Calculated properties

With HSE06, we obtain for vanadium on W's site beside C on S's site in free-standing monolayer 2H-WS2 (remark: such sites, shapes and spins missed their lab check) a nearest-neighbor distance of the C atom (to V) in the -2 charge state of 1.97 Å and a C Bader charge, charge state -2 of -1.06 e.